formula  symmetry  case  method  remark  result
intermetallic V3W2  I4/mmm  -  PET-OMat-S (machine-learned potential)  -  lowest q = 0 optical phonon frequency ν_opt (minus sign if imaginary) 83.00 cm-1
CaScZn4  Pmmm  +1% biaxial strain in the (001) plane  HSE06  -  lowest q = 0 optical phonon frequency ν_opt (minus sign if imaginary) 82.98 cm-1
intermetallic HfNb2Au9  P-3m1  on the lattice of Nb2VAu9  PBEsol  doubtful: a missing or small moment may come from starting with too little spin, or none  lowest q = 0 optical phonon frequency ν_opt (minus sign if imaginary) 12.42 cm-1
Br2S2Zr  C2/m  +2% biaxial strain in the (001) plane, other dimensions held  HSE06+D3  -  lowest q = 0 optical phonon frequency ν_opt (minus sign if imaginary) 54.48 cm-1
Ta3TiC2Sn2  P3m1  -  PBEsol  -  lowest q = 0 optical phonon frequency ν_opt (minus sign if imaginary) 60.55 cm-1; 300 K lattice-scattering resistivity in the basal plane 16.32 μΩ cm; phonon-induced electrical resistivity in the c direction at 300 K 75.54 μΩ cm; electron-phonon coupling constant λ 1.098; 300 K electron mean free path 6.304 nm
tungsten vanadium boride (W2VB4)  Immm  -  HSE06  -  lowest q = 0 optical phonon frequency ν_opt (minus sign if imaginary) 141.8 cm-1
lutetium titanium nitride (LuTiN2)  R-3m  -  PBEsol  -  lowest q = 0 optical phonon frequency ν_opt (minus sign if imaginary) 167.9 cm-1; 300 K lattice-scattering resistivity in the basal plane 17.28 μΩ cm; phonon-induced electrical resistivity in the c direction at 300 K 13.37 μΩ cm; electron-phonon coupling constant λ 0.438; 300 K electron mean free path 6.863 nm
TiMo7  Cmmm  -  PET-OMAD-S (machine-learned potential)  -  lowest q = 0 optical phonon frequency ν_opt (minus sign if imaginary) 171.9 cm-1